Simulation summary

r²SCAN run on Pd3AuTe8 (C2/m), Cu_Au, sublattice concentration 1/4 finished: lattice constant a = 10.44 angstrom, b-axis length = 8.155 angstrom, length of lattice vector c = 8.797 angstrom, ⟨d_NN⟩ (dopant site, 6-fold coordination) = 2.720 angstrom, per-atom volume change ΔV/V_0 = -0.528 %
r²SCAN run on V5Cr (Cmmm) finished: lattice constant a = 4.049 angstrom, b-axis length = 12.89 angstrom, length of lattice vector c = 2.965 angstrom
r²SCAN run on ZrMoAl6 (P4/mmm) finished: lattice constant a = 3.857 angstrom, length of lattice vector c = 8.614 angstrom
r²SCAN run on Sr2Ag4BiSb3 (P-4m2), Ge_Sb (4-fold site), sublattice concentration 1/12 finished: lattice constant a = 4.668 angstrom, length of lattice vector c = 12.13 angstrom, ⟨d_NN⟩ (dopant site, 4-fold coordination) = 2.726 angstrom, per-atom volume change ΔV/V_0 = -1.205 %
r²SCAN run on Ga6Al2N7P (P3m1) finished: lattice constant a = 3.234 angstrom, length of lattice vector c = 21.35 angstrom
r²SCAN run on CaYSc2Se4 (P2/m), Sr_Ca, sublattice concentration 1/4 finished: lattice constant a = 6.934 angstrom, b-axis length = 3.991 angstrom, length of lattice vector c = 6.937 angstrom, ⟨d_NN⟩ (dopant site, 6-fold coordination) = 2.960 angstrom, per-atom volume change ΔV/V_0 = 1.042 %
r²SCAN run on BaAu2GeTe4 (I222), Al_Ge, sublattice concentration 1/4 finished: lattice constant a = 7.356 angstrom, b-axis length = 8.127 angstrom, length of lattice vector c = 8.927 angstrom, ⟨d_NN⟩ (dopant site, 4-fold coordination) = 2.629 angstrom, per-atom volume change ΔV/V_0 = -2.390 %
r²SCAN run on TiNb2Mo6 (P-1) finished: lattice constant a = 2.782 angstrom, b-axis length = 6.889 angstrom, length of lattice vector c = 7.769 angstrom, mass density = 9.278 g/cc, average nearest-neighbor distance ⟨d_NN⟩ = 2.701 angstrom, shortest interatomic distance = 2.677 angstrom
r²SCAN run on MgCd2Sn2Se5 (Cm) finished: lattice constant a = 7.078 angstrom, b-axis length = 4.087 angstrom, length of lattice vector c = 16.93 angstrom
r²SCAN run on Ru7Ge2Si5 (P4/mmm), Ga substituting for Si (site 2 of 3), 20% Ga finished: lattice constant a = 2.945 angstrom, length of lattice vector c = 20.77 angstrom, ⟨d_NN⟩ (dopant site, 8-fold coordination) = 2.620 angstrom, per-atom volume change ΔV/V_0 = 1.048 %
r²SCAN run on Ca2NbNi3As4 (C222), La_Ca, sublattice concentration 1/6 finished: lattice constant a = 5.871 angstrom, b-axis length = 5.876 angstrom, length of lattice vector c = 10.09 angstrom, ⟨d_NN⟩ (dopant site, 17-fold coordination) = 3.244 angstrom, per-atom volume change ΔV/V_0 = 0.965 %
r²SCAN run on Y2Ir3Ga (P63/mmc) finished: lattice constant a = 5.532 angstrom, length of lattice vector c = 8.069 angstrom
HSE run on orthorhombic perovskite LaYO3, H_O (4-fold site), sublattice concentration 1/24 finished: lattice constant a = 6.033 angstrom, b-axis length = 8.644 angstrom, length of lattice vector c = 5.860 angstrom, ⟨d_NN⟩ (dopant site, 4-fold coordination) = 2.489 angstrom, per-atom volume change ΔV/V_0 = 0.665 %
r²SCAN run on In7P4As3 (P1), Sb_P (site 4 of 4), sublattice concentration 1/8 finished: lattice constant a = 4.273 angstrom, b-axis length = 9.537 angstrom, length of lattice vector c = 10.45 angstrom, ⟨d_NN⟩ (dopant site, 4-fold coordination) = 2.771 angstrom, per-atom volume change ΔV/V_0 = 2.288 %
r²SCAN run on D0c Pt3Al, Ge_Pt (site 1 of 2), sublattice concentration 1/24 finished: lattice constant a = 5.527 angstrom, length of lattice vector c = 7.706 angstrom, ⟨d_NN⟩ (dopant site, 12-fold coordination) = 2.749 angstrom, per-atom volume change ΔV/V_0 = -0.289 %
r²SCAN run on Ir2NiGa (Fm-3m), Ru_Ir, sublattice concentration 1/16 finished: lattice constant a = 5.956 angstrom, ⟨d_NN⟩ (dopant site, 8-fold coordination) = 2.564 angstrom, per-atom volume change ΔV/V_0 = -0.058 %